DFT results

With one-shot HSE06 on r2SCAN+rVV10 orbitals and geometries, we obtain for a free-standing (110) film of 6 cation layers cut from rutile (P42/mnm) TiO2 (2×1 cell, bare, doped with 2 La for Ti and 1 O vacancy per 38 Å² cell, dopants in the middle layers) (remark: not checked against measurements; one-shot gaps come out too wide in this compound; the k-mesh can miss a band edge) an electron affinity (EA) at the higher-vacuum-level face of 4.81 eV, an electron affinity relative to the lower of the film's two vacuum levels of 4.28 eV and a theoretical band-gap energy (counting any surface states) of 3.78 eV.

Calculations on the reaction CH3OH* → CH2OH* + H* on Ru(10-15) precovered with 1.8 (Cp) per nm² (1.69 nm² cell) with optB88-vdW//rev-vdW-DF2 (remark: not checked against measurements) yield a reaction energy E_rxn, non-interacting separate adsorbates of -0.14 eV.

With ωB97M-V/SMD//B3LYP-D4, we obtain for the breaking by OH⁻ in the presence of N(CH3)4⁺, in water, of the Si-Si bond of an edge SiF2-Si on a ten-atom silicon cage capped with H (a (100)-face cluster model of silicon) (3 further explicit waters, etchant at 1 mol/L, its parts already together, associative path) (remark: this method missed its lab check) a ΔG(separated reactants → reactant complex) at 25 °C of 26.6 kJ/mol, a relative Gibbs energy of intermediate 1 (adduct, 25 °C, separated reactants = 0) of -65.1 kJ/mol, a relative Gibbs energy of TS2 (Si-Si cleavage, 25 °C, separated reactants = 0) of -46.9 kJ/mol, a relative Gibbs energy ΔG of INT2 (bond cleaved, incoming group bound to the central atom, 25 °C, separated reactants as zero) of -52.2 kJ/mol, a free energy of the H-transfer transition state TS3 relative to the isolated reactants at 25 °C of -49.4 kJ/mol and a G_rel of the product complex (25 °C, reference: infinitely separated reactants) of -164.0 kJ/mol.

Calculations on perovskite-type CaTiO3 in which barium replaces 6 of the calcium atoms and zirconium replaces 6 of the titanium atoms in 8 formula units (one quasi-random cell, stress-free, space group P1, pseudocubic axes a ≤ b ≤ c) with PBEsol (remark: not checked against measurements) yield an a-axis length of 4.084 Å, a length of lattice vector b of 4.096 Å, a length of lattice vector c of 4.131 Å and a volume per formula unit of 69.10 Å3.

With r2SCAN, we obtain for Ca_Ga at an a-type edge threading dislocation in GaN [P6_3mc, no. 186] (Burgers vector 1/3⟨11-20⟩, line along [0001], glide plane (1-100), core structure: 8 ring, one defect per 10.4 Å of line) (remark: this method missed its lab check in Si; the clean core has a lower form, which was corrected for; the core shifts or is rebuilt, so it depends on the defects' spacing) a dislocation binding energy of the defect with charge -1, positive if attractive of 3.01 eV and a dislocation binding energy of the defect with charge 0, positive if attractive of 3.57 eV.

Calculations on Hf0.5Zr0.5O2:Be (Pca2₁, 3.12% cation-site substitution, 1.56% of O sites vacant for charge balance) (clamped to the polar phase's (111) plane at +2% biaxial strain, in its own lowest orientation, one quasi-random Zr16Hf15BeO63 cell) with LDA (remark: not checked against measurements) yield a theoretical band-gap energy (counting any defect levels) of 3.83 eV.

Calculations on Ir(hfac)(CO)2(ads) → Ir(hfac)(CO)(ads) + CO(ads) on Ir(211) bearing 2.2 Si atoms per square nanometre (1.82 nm² cell, hfac: hexafluoroacetylacetonate) with rev-vdW-DF2 (remark: this method missed its lab check on clean surfaces' barriers; it binds differently on the clean surface) yield a transition-state destabilisation relative to the clean surface, both energies referenced to the gas (positive = less stable) of 0.82 eV.

Calculations on the point defect Ag_Ti in tetragonal SrTiO3 [I4/mcm, no. 140] (charge -2, spin 1/2, about Ci symmetry, nucleus: Ti with 6 O at 1.80 to 2.02 Å, 3.89 Å from the atom with the most spin, mean of 2 alike) with HSE06 (remark: not checked against measurements; some of the distortion may be the host's own) yield a CQ(⁴⁷Ti) of -31.2 MHz and a η of 0.62.